Simulation summary

Crystal  Symmetry  Case  Method  Remark  Surface energy [J m⁻²]
intermetallic AgSnBi  R-3m, #166  (11-20) face, 9.0 Å film  N12  doubtful: it includes the strain energy of another functional's geometry  0.42
CuZrP2 (copper zirconium phosphide)  P4/nmm, #129  (100) face, 7.1 Å film  PET-OMAD-S (machine-learned potential)  -  1.56
intermetallic Ta2NbGa2  P4/mbm, #127  (100) face, 6.8 Å film  SevenNet-l3i5 (machine-learned potential)  -  2.46
intermetallic MgNb2Ir2  P4/mbm, #127  (100) face, 7.6 Å film  r2SCAN  -  2.62
YScAs (yttrium scandium arsenide)  P4/nmm, #129  (100) face, 10.2 Å film  PBEsol  -  1.34
SrN (strontium nitride)  C2/m, #12  (001) face, 6.6 Å film  HISS  doubtful: it includes the strain energy of another functional's geometry  0.51
intermetallic MgRuGa  I4mm, #107  (110) face, 11.2 Å film  r2SCAN  -  1.55
BiTeS  C2/m, #12  (010) face, 6.4 Å film  HSE06  doubtful: it includes the strain energy of another functional's geometry  0.37
intermetallic Sc5Au4In  P4/mmm, #123  (110) face, 9.5 Å film  PET-MAD-S 1.6 (machine-learned potential)  -  1.19
SrLa4Se5 (strontium lanthanum selenide)  I4/mmm, #139  (001) face, 15.1 Å film  PET-OMAD-S (machine-learned potential)  -  0.49
Nb6Mo  C2/m  (100) surface, 10.2 Å film  LDA  doubtful: it includes the strain energy of another functional's geometry  2.83
intermetallic LaIn3Bi2  C2/c, #15  (001) face, 18.4 Å film  HSE06  doubtful: it includes the strain energy of another functional's geometry  0.30
intermetallic NiAl5  P4/mmm, #123  (110) face, 9.9 Å film  HISS  doubtful: it includes the strain energy of another functional's geometry  1.28
Mg2ZnO3 (magnesium zinc oxide)  Cmc2_1, #36  (100) face, 4.9 Å film  MACE-MPA-0 (machine-learned potential)  -  1.38
In2ZrF6 (indium zirconium fluoride)  C2/m, #12  (010) face, 15.5 Å film  PBEsol  -  0.13
BaAsF  Cmcm, #63  (001) face, 10.8 Å film  LDA  doubtful: it includes the strain energy of another functional's geometry  0.52
Ag2AlBSe4  I-4, #82  (100) face, 5.8 Å film  mBEEF  doubtful: it includes the strain energy of another functional's geometry  0.43
MgCu3Ga2  P63/mmc  (10-10) surface, 10.8 Å film  HSE06  doubtful: it includes the strain energy of another functional's geometry  1.23
HgZn2S2Se  P3m1, #156  (11-20) face, 4.0 Å film  r2SCAN+SOC  doubtful: it includes the strain energy of another functional's geometry  0.29
MgHfSb  P4/nmm  (001) surface, 22.0 Å film  HSE12  doubtful: it includes the strain energy of another functional's geometry  0.62
MgZr2N  R3m  (11-20) surface, 6.5 Å film  r2SCAN  -  1.67
Hf3Cr2N5 (hafnium chromium nitride)  I4/mmm, #139  (110) face, 8.8 Å film  r2SCAN  -  1.28
Ti2Nb2CN3  P4/mmm, #123  (110) face, 4.3 Å film  HISS  doubtful: it includes the strain energy of another functional's geometry  1.56
intermetallic YNi4Ga2Al  R-3m, #166  (10-10) face, 4.6 Å film  HISS  doubtful: it includes the strain energy of another functional's geometry  1.70